DFT results

Task: estimate the DFT (PBEsol) result for LaAlO3 (C2/m).
Answer: average bond length from Al to its 5 closest atoms 1.899 Å

Task: estimate the DFT (PBEsol) result for GaAlIn2O6 (Pm).
Answer: average bond length from Al to its 5 closest atoms 2.000 Å and average bond length from In to its 5 closest atoms 2.152 Å

Q: What does DFT (PBE) give for Ag2Co2AlGaO6 (Pmm2) (remark: not the ground state)?
A: The average bond length from Al to its 5 closest atoms is 1.878 Å.